Calculations on the reaction Zr-O + HBr → Zr-Br + H-O of one molecule with one Zr-O bond in amorphous Zr2Al2O7 (at one 2.17 Å bond picked as typical, with the attacked Zr bonded to 8 O, and the leaving O to 1 Al and 2 Zr at angles of 97° and 112° to the bond, before the molecule comes) with r2SCAN+rVV10 (remark: a learned potential made the glass) yield a Bader charge of the attacked Zr of 2.66 e and a Bader charge of the leaving O of -1.43 e.